Computed values

Calculations on an O atom (bonded to 3 In and 1 Zn; 2.88 Å from the defect) at an O vacancy holding two H (charge 0; as two H on metals; the missing O was bonded to 1 In and 2 Ga; nearest metals Ga at 1.8 Å, In at 2.1 Å, Ga at 2.5 Å, Zn at 3.3 Å and Ga at 3.4 Å) in amorphous InGaZnO_x (In/Ga/Zn molar ratio 2/3/1) with r2SCAN (remark: such values missed their lab check; a learned potential made the glass) yield a ¹⁷O quadrupolar coupling constant C_Q of 1.69 MHz and an asymmetry parameter of the nuclear quadrupole interaction of 0.40.
Calculations on Sc on Si's site at the extrinsic stacking fault on (111) in Si (Fd-3m) (charge -1, relative to its site in the bulk) with PBEsol on rescaled r2SCAN geometries (VASP) (remark: not checked against measurements; a lower structure may be missing) yield an E_seg (cubic stacking, 1.2 Å from the fault midplane) of -0.367 eV and a site energy at 2.0 Å from the fault center (hexagonal stacking) of 0.001 eV.
With rev-vdW-DF2//r2SCAN+rVV10, we obtain for the reaction C4H12NSi* + H2 → C4H13NSi + H* at a full inhibitor layer of bis(dimethylamino)dimethylsilane (bound by SiMe2(NMe2)2 + H* → SiC4H12N* + C2H7N; 2.0 per nm²) on a-TiO₂ with a surface OH coverage of 4.1 per nm² (1.46 nm² cell) (remark: r2SCAN+rVV10 missed its lab check on layers' densities and losses; one patch of a glass that a learned potential made; the saddle covers only part of the step) an activation barrier from the adsorbed state of 2.06 eV and a transition-state energy relative to the separated reactants of 2.02 eV.
Calculations on an O atom (in C3NiO3; bonded to C; O-C 1.14 Å) of the adsorbed product of the step Ni(CO)4 → Ni(CO)3* + CO* on bare Ru(0001) surface (coverage 0.99 per nm²) with PBEsol ΔSCF on r2SCAN+rVV10 geometries (remark: its lab check passed, but had no case like this; the product may have lower forms) yield an O 1s core-level binding energy relative to E_F (calibrated against one experimental peak) of 532.37 eV.
Calculations on an In atom (bonded to 4 O; to 5 O without the defect; 2.19 Å from the defect) at an O vacancy (charge 0; the missing O was bonded to 1 In, 1 Ga and 2 Zn; nearest metals Ga at 1.6 Å, Zn at 1.8 Å, In at 2.2 Å, Zn at 2.6 Å and Ga at 3.5 Å) in amorphous InGaZnO₄ with a low mass density of 5.53 g cm⁻³ with r2SCAN (remark: such values missed their lab check, which had only other elements; a learned potential made the glass) yield a quadrupole coupling constant C_Q of ¹¹⁵In of -172 MHz and an asymmetry parameter of the nuclear quadrupole interaction of 0.68.
Calculations on F on O's site in a stack of amorphous HfO2 between Pt(111) electrodes (9.0 Å from the electrode's outer plane at interface 1, in the amorphous HfO2, at a site bonded to 4 Hf, 9.9×10¹³ per cm²) with HSE06 (remark: one site in one model; includes a wider rearrangement of the stack; run without spin; not checked against measurements) yield a defect formation energy at the electrode Fermi level, referenced to F₂ and O₂ molecules of -1.02 eV.
With PBEsol, we obtain for wz-Al₀.₇₅Sc₀.₂₅N alloyed with As at an anion fraction of 4.17% (stress-free, one quasi-random Al36Sc12N46As2 cell) a low-frequency dielectric constant for E ⊥ c, clamped cell of 10.45 and an ε_∥(0) for E ∥ c at fixed strain of 13.75.
With PBEsol on rescaled r2SCAN geometries, we obtain for a freestanding 1.09-nm-thick (110)-oriented thin film of iridium (Fm-3m, #225) (8 atomic layers, with 9.5 Cl atoms/nm² adsorbed in an ordered layer on the top face, 300 K, current along [1-10]) (remark: not checked against measurements; functionals differ widely on its moments; the adsorbed atoms are so close that they probably repel and overlap) a ballistic conductance per unit width of 21.2 G₀/nm, a conductance per unit cross-section in the ballistic limit of 1.51 ×10¹⁵ S/m², a ballistic conductance per unit area relative to bulk of 0.740 and a CRTA conductivity divided by the bulk value at identical τ of 0.506.